Compound	Case	Theory	Remark	Result
α-cristobalite SiO2(101) with an F coverage of 4.9 nm⁻²	ligand transfer F* + AlH(CH3)2 → H* + AlF(CH3)2, which hands H to a top Si atom (originally bonded to 3 O and 1 F), surface area of 1.63 nm² per cell	r2SCAN+rVV10	this method missed its lab check on barriers; a higher saddle may lie on the way	E(TS) − E(adsorbed state) 0.18 eV; transition-state energy relative to the separated reactants -0.35 eV; reverse activation energy from the adsorbed products 0.76 eV; effective activation energy Ea,eff (largest uphill climb from any state to a later one, desorption included) 0.61 eV
Ge(100)-(2×1):H with one H per dimer atom	etch step (*Ge)2(*GeH)Ge• + CH3F(g) → (*Ge)2(*GeH)GeF + CH3(g) (the dangling bond taking F from CH3F), simulation cell of 1.28 nm²	HSE06-D3(BJ)//r2SCAN+rVV10 with a ωB97M-V cluster correction	r2SCAN+rVV10 missed its lab check on barriers; semilocal DFT tends to lower or remove radicals' barriers	E_act (adsorbed reactants → TS) 1.43 eV; transition-state energy relative to the separated reactants 1.22 eV; reverse activation energy relative to the adsorbed products 1.32 eV; largest forward energy span between any two states of the reaction profile, including desorption 1.43 eV
β-Si3N4(0001) surface with 6.0 NH2/nm² and 6.0 NH/nm²	reaction N-SiH2Me* + NH3 → N-SiHMe(NH2)* + H2 (co-reactant's ligand exchange; following N-H* + SiH3Me → N-SiH2Me* + H2; the grafted Si is bonded to one NH of the surface), in-plane supercell area of 1.50 nm²	HSE06-D3(BJ)//r2SCAN+rVV10 with a CCSD(T) cluster correction	r2SCAN+rVV10 missed its lab check on barriers	E_act (adsorbed reactants → TS) 1.75 eV; transition-state energy relative to the separated reactants 1.46 eV; reverse activation energy relative to the adsorbed products 1.96 eV; maximum rise in energy from any state to a later one on the full reaction and desorption profile 1.75 eV